Calculated properties

We ran MS0 on a Cd2PoS(110) slab [I-42d, No. 122] (d_slab = 6.7 Å) (remark: doubtful: it includes the strain energy of another functional's geometry) and found that its surface energy is 0.30 J/m2.